Calculated properties

Compound; Symmetry; Theory; Remark; Result
tetragonal CaY2Ag2; P4/mbm, tetragonal; r²SCAN; -; "average Bader volume of Ca 17.4 Å^3; average Bader volume of Y 20.9 Å^3; average Bader volume of Ag 37.8 Å^3"
triclinic CaAgF5; P-1, triclinic; r²SCAN; -; "Néel temperature T_N 16 K; MFA critical temperature T_c 34 K; T_CW -32 K; total magnon bandwidth W_mag 9.0 meV; maximum spin-wave velocity 7.9 km/s; minimum spin-wave velocity 1.6 km/s"
tetragonal BaNiAgP; P4/nmm, tetragonal; r²SCAN; -; "orbital-resolved DOS at E_F for Ba 5d (eV⁻¹ per Ba atom) 0.49; orbital-resolved DOS at E_F for Ni 3d (eV⁻¹ per Ni atom) 0.76; orbital-resolved DOS at E_F for Ag 4d (eV⁻¹ per Ag atom) 0.025; orbital-resolved DOS at E_F for P 3p (eV⁻¹ per P atom) 0.48"
tetragonal Mo2CrB2; P4/mbm, tetragonal; r²SCAN; -; "shear modulus μ 200 GPa; Young's modulus E 488 GPa; lateral contraction ratio ν 0.22; ρ 8.35 g/cm³; bulk modulus under hydrostatic loading 291 GPa; universal anisotropic index 0.07"
HfVAl; Cmcm; r²SCAN; -; "NN V–Al separation 2.64 Å; NN Hf–V separation 2.78 Å"
cubic RhBi3; Im-3, cubic; r2SCAN+rVV10; -; "plasmonic quality factor −ε_1/ε_2 at 633 nm 0.07; percentage of solar radiation absorbed by an opaque slab 39 %; visible light transmittance of a 10 nm film 15 %; average interband dielectric loss factor ε″ over the 800–2500 nm band 37"
triclinic C6H12O14P2Zn; P-1, triclinic; r2SCAN+rVV10 shifted to the HSE06 gap; -; "E_onset (direct absorption, α = 1/μm) 4.77 eV; calculated onset energy in excess of the band gap E_g 0.03 eV; E_onset (direct absorption, α = 10/μm) 4.84 eV; α at 589 nm (direct transitions only) 0.00 per μm; ideal solar conversion efficiency of a 0.5 micron thick PV cell without phonon-assisted absorption 0.0 %"
Ba2MnIrO6; Fm-3m; HSE; -; calculated E_gap 0.82 eV
orthorhombic Pd6Ag5Bi; Immm, orthorhombic; r²SCAN; -; "plasma energy 4.78 eV; root mean square (RMS) electron velocity on the Fermi surface 7.26 ×10⁵ m/s; product of electrical resistivity ρ and carrier mean free path λ 16.5 ×10⁻¹⁶ Ω m²; minimum plasma frequency 4.25 eV; largest intraband plasma frequency 5.59 eV; ρλ product along the best axis 12.6 ×10⁻¹⁶ Ω m²"
Tl2SeI2Br4; I4/m; r2SCAN+rVV10; -; "unsigned quadrupole coupling constant (QCC) of I 1063 MHz; highest zero-field quadrupole resonance frequency of the I nuclei 319 MHz; V_zz at the Br nucleus 45.7 ×10²¹ V/m²; electric field gradient asymmetry η at the bromine nucleus 0.09; unsigned quadrupole coupling constant (QCC) of Br 341 MHz; highest zero-field quadrupole resonance frequency of the Br nuclei 171 MHz"
monoclinic LiPtI4; P21/c, monoclinic; r2SCAN+rVV10; -; "mean Bader charge on lithium atoms 0.90 e; mean Bader charge on platinum atoms 0.12 e; mean Bader charge on iodine atoms -0.25 e"
monoclinic C12H10CdCl2N6S2; P2/c, monoclinic; r2SCAN+rVV10; -; ρ 1.97 g/cm³
tetragonal YPd4Ge2; P42/mnm, tetragonal; r²SCAN; -; "imaginary part of the interband dielectric function at 3 eV 8.3; imaginary part of the interband dielectric function at 5 eV 6.1"
triclinic iron(II) ultraphosphate; P-1, triclinic; r2SCAN+U; -; "NN P–O separation 1.45 Å; NN Fe–O separation 2.02 Å"
tetragonal CaPt2Al2; I4/mmm, tetragonal; r²SCAN; -; "plasma energy 5.97 eV; root mean square (RMS) electron velocity on the Fermi surface 8.05 ×10⁵ m/s; product of electrical resistivity ρ and carrier mean free path λ 11.5 ×10⁻¹⁶ Ω m²; minimum plasma frequency 4.66 eV; largest intraband plasma frequency 6.53 eV; ρλ product along the best axis 9.39 ×10⁻¹⁶ Ω m²"
hexagonal CaScMg6; P-6m2, hexagonal; r²SCAN; -; "number of 3d electrons per scandium atom in filled states 2.2; band center ε_3d − E_F of occupied Sc states -0.93 eV"
D0a NbNi3; -; r²SCAN; -; "mean Bader charge on niobium atoms 1.28 e; mean Bader charge on nickel atoms -0.43 e"
tetragonal InGa2; I4/mmm, tetragonal; r²SCAN; elastically unstable; ρ 6.78 g/cm³
tetragonal CaTiIr2Si; I-4m2, tetragonal; r²SCAN; -; "imaginary part of the interband dielectric function at 3 eV 19; imaginary part of the interband dielectric function at 5 eV 9.4"
LaMg2Zn; Cmcm; r²SCAN; -; cell volume per atom 24.7 Å³ per atom
CrRh2Zn; P4/mmm; r²SCAN; -; "shear modulus μ 81.2 GPa; Young's modulus E 215 GPa; lateral contraction ratio ν 0.32; ρ 9.98 g/cm³; bulk modulus under hydrostatic loading 200 GPa; universal anisotropic index 1.8"
HfPtCu; I4mm; r²SCAN; -; "average Bader volume of Hf 12.6 Å^3; average Bader volume of Pt 21.7 Å^3; average Bader volume of Cu 14.0 Å^3"
monoclinic C18H13FO2; P21, monoclinic; r2SCAN+rVV10 shifted to the HSE06 gap; -; "E_onset (direct absorption, α = 1/μm) 2.87 eV; calculated onset energy in excess of the band gap E_g 0.03 eV; E_onset (direct absorption, α = 10/μm) 3.68 eV; α at 589 nm (direct transitions only) 0.00 per μm; ideal solar conversion efficiency of a 0.5 micron thick PV cell without phonon-assisted absorption 4.9 %"
tetragonal BaZn9Al4; I4/mcm, tetragonal; r²SCAN; -; "V_zz at the Ba nucleus -0.96 ×10²¹ V/m²; electric field gradient asymmetry η at the barium nucleus 0.00; unsigned quadrupole coupling constant (QCC) of Ba 5.46 MHz; highest zero-field quadrupole resonance frequency of the Ba nuclei 2.73 MHz; V_zz at the Al nucleus -0.50 ×10²¹ V/m²; electric field gradient asymmetry η at the aluminum nucleus 0.18"